DFT results

Compound & Space group & System & Functional & Remark & Result \\
\hline
NiCoFe$_{2}$ & Pmm2 & platinum-for-nickel substitution (next to 3 Co, 8 Fe and 1 Ni), 1/6 substitution & DFT (PBEsol) & - & substitution energy E$_{sub}$ -0.26 eV \\
CsCl-type potassium iodide & - & bromine-for-iodine substitution, 1/16 substitution & PET-OMat-S (machine-learned potential) & - & substitution energy E$_{sub}$ -0.47 eV \\
Ga$_{4}$As$_{3}$N & P-43m & selenium-for-arsenic substitution, 1/12 substitution & DFT-LDA & doubtful: it includes the strain energy of another functional's geometry & substitution energy E$_{sub}$ -0.58 eV \\
In$_{2}$NP & P3m1 & (11-20) slab, d$_{slab}$ = 7.6 Å & DFT (PBEsol) & - & calculated energy gap 0.66 eV \\
TiZrSiGe & P2$_{1}$/m & - & PET-MAD-S 1.6 (machine-learned potential) & without LO-TO splitting & maximum zone-center phonon frequency (no LO-TO splitting) 406 cm^-1 \\
gray arsenic & R-3m & neutral arsenic interstitial, 32-atom cell, μ$_{i}$ = μ$_{i}$(pure element) & DFT (PBE) & - & defect formation energy 2.66 eV \\
ordered Mg$_{0.5}$Cd$_{0.5}$Cl$_{2}$ & - & neutral chlorine vacancy (next to 1 Cd and 2 Mg) in a sheet, 24-atom simulation cell & vdW-DF2 & doubtful & total spin moment per cell 0.000 Bohr magnetons; largest atomic spin magnetic moment 0.000 Bohr magnetons \\
BiSc$_{3}$O$_{6}$ & R3 & - & MACE-MPA-0 (machine-learned potential) & - & G$_{VRH}$ 64.00 GPa; Young's modulus (Voigt–Reuss–Hill average) 167.5 GPa; C$_{11}$ 248.6 GPa; C$_{12}$ 124.3 GPa; C$_{13}$ 92.10 GPa; C$_{33}$ 208.1 GPa \\